{"compound": "α-cristobalite SiO2(101) with 4.9 single silanols per nm²", "system": "band of the bend of OH bonded to Si (mixed with the motion of the slab's own bonds; one mode per cell) at the reacting site before the step O-HfCl3* + H → O-HfCl2* + HCl (earlier: HfCl4 binds at O-H and loses Cl as HCl), 1.6 nm² cell", "method": "PBEsol", "remark": "not checked against measurements; less sure, as it couples to atoms that were held; rough, from few k-points", "infrared intensity (per cell, summed over both in-plane directions) [km/mol]": 370}